SrCaWO5 (P1)
functional: MACE-MPA-0 (machine-learned potential)
shear modulus (Hill average): 20.89 GPa
Young's modulus (Hill average): 56.42 GPa
highest zone-centre vibration of the computed cell: 763.3 cm⁻¹
energy of mixing from Ca2WO5 and Sr2WO5 in the C2 structure: 7.854 meV/atom
Poisson's ratio (Hill average): 0.350
longitudinal speed of sound in a polycrystal: 4.297 km/s